compound; system; method; remark; quadrupole coupling C_Q of ⁶⁷Zn [MHz]
amorphous InGaZnO4 of low density (5.24 g/cm³); "Zn atom (bonded to 4 O; to 5 O without the defect; 3.69 Å from the defect) at interstitial H (charge +1; as a hydroxyl; nearest metals In at 2.4 Å, In at 2.6 Å, Ga at 2.9 Å, Ga at 3.0 Å and Zn at 3.2 Å)"; LAK on r2SCAN geometries; "such values missed their lab check; a learned potential made the glass"; 15.7